Computed values

Task: estimate the r2SCAN result for In₅GaAsPSb₄ [Cm, monoclinic] (+1% uniaxial strain along [100], other dimensions held).
Answer: mean nearest-neighbour distance 2.655 Å, minimum distance from Sb to its nearest neighbors 2.662 Å and maximum first-shell bond length around antimony 2.870 Å

Task: estimate the r2SCAN result for Ge5C [P-6m2] (on the lattice of Si5C).
Answer: mean nearest-neighbour distance 2.143 Å and Ge-site bond distance averaged over the first neighbor shell 2.242 Å

Task: estimate the r2SCAN+D3(BJ) result for TiSnPtS₆ [R3, rhombohedral] (+2.4% biaxial strain in the (0001) plane, other dimensions held).
Answer: mean nearest-neighbour distance 2.422 Å and minimum distance from S to its nearest neighbors 2.399 Å

Task: estimate the PBEsol result for KAu2SbSe4 [I-42m] (on the lattice of KAg2SbSe4).
Answer: mean nearest-neighbour distance 2.673 Å and mean Au-site bond distance (CN = 4) 2.622 Å

Task: estimate the r2SCAN result for γ′-TiCo₃ (+1.5% biaxial strain in the (001) plane, other dimensions held) (remark: doubtful).
Answer: mean nearest-neighbour distance 2.555 Å, minimum distance from Ti to its nearest neighbors 2.555 Å and maximum first-shell bond length around titanium 2.574 Å

Q: What does r2SCAN give for CuRh₂Zn [I4̄m2, tetragonal] (on the lattice of IrRh2Zn)?
A: The mean nearest-neighbour distance is 2.683 Å and the mean Cu-site bond distance (CN = 12) is 2.687 Å.

Q: What does HSE06 give for CdZn2In2O6 [R3m] (+3% biaxial strain in the (11-20) plane, other dimensions held)?
A: The mean nearest-neighbour distance is 2.080 Å, the minimum distance from O to its nearest neighbors is 1.988 Å and the maximum first-shell bond length around oxygen is 2.252 Å.

Q: What does r2SCAN give for MgAu₃In₂ [P3̄m1, trigonal] (on the lattice of MgRh3In2)?
A: The mean nearest-neighbour distance is 2.701 Å and the mean Au-site bond distance (CN = 8) is 2.742 Å.

Q: What does r2SCAN give for TaTi₃Mo₄ [Pmm2, orthorhombic] (on the lattice of TaW3Mo4)?
A: The mean nearest-neighbour distance is 2.598 Å and the mean Ti-site bond distance (CN = 14) is 2.944 Å.

Q: What does r2SCAN give for Y₂HfN [Immm, orthorhombic] (on the lattice of Sc2HfN)?
A: The mean nearest-neighbour distance is 2.240 Å and the mean Y-site bond distance (CN = 2) is 2.292 Å.

Q: What does r2SCAN give for Sr₂AuO₂Br [R3̄m, rhombohedral] (on the lattice of Sr2AuO2Cl)?
A: The mean nearest-neighbour distance is 2.331 Å and the mean Br-site bond distance (CN = 12) is 3.388 Å.

Q: What does r2SCAN give for weberite-type La₃TaO₇ [Cmcm, orthorhombic] (-3% uniaxial strain along [010], other dimensions held)?
A: The mean nearest-neighbour distance is 2.144 Å, the minimum distance from Ta to its nearest neighbors is 1.981 Å and the maximum first-shell bond length around tantalum is 2.006 Å.